DFT results

Calculations on tetragonal ZrNi4P2 (space group P42/mnm) (r2SCAN structure) with HSE yield a ballistic conductance per unit area across the (001) plane of 0.625 ×10¹⁵ S/m², a ballistic conductance per unit area across the (100) plane of 0.612 ×10¹⁵ S/m², a ballistic conductance per unit area across the (110) plane of 0.649 ×10¹⁵ S/m², a ballistic conductance per unit area across the (101) plane of 0.634 ×10¹⁵ S/m² and a ballistic conductance per unit area across the (111) plane of 0.639 ×10¹⁵ S/m².

With GGA-PBEsol, we obtain for orthorhombic PtBi2 (r2SCAN structure, axes a < b < c) (remark: without dispersion, so weakly bound layers or chains may lie too far apart) a ballistic conductance per unit area across the (111) plane of 0.201 ×10¹⁵ S/m².

Calculations on tetragonal BaIr2P2 (space group I4/mmm) (r2SCAN structure) with HSE yield a ballistic conductance per unit area across the (001) plane of 0.467 ×10¹⁵ S/m², a ballistic conductance per unit area across the (100) plane of 0.491 ×10¹⁵ S/m², a ballistic conductance per unit area across the (110) plane of 0.483 ×10¹⁵ S/m², a ballistic conductance per unit area across the (101) plane of 0.494 ×10¹⁵ S/m² and a ballistic conductance per unit area across the (111) plane of 0.487 ×10¹⁵ S/m².

With HSE, we obtain for LuCu2 (space group Imma) (r2SCAN structure, axes a < b < c) a ballistic conductance per unit area across the (001) plane of 0.549 ×10¹⁵ S/m², a ballistic conductance per unit area across the (100) plane of 0.796 ×10¹⁵ S/m², a ballistic conductance per unit area across the (010) plane of 0.548 ×10¹⁵ S/m², a ballistic conductance per unit area across the (110) plane of 0.780 ×10¹⁵ S/m², a ballistic conductance per unit area across the (101) plane of 0.740 ×10¹⁵ S/m² and a ballistic conductance per unit area across the (011) plane of 0.554 ×10¹⁵ S/m².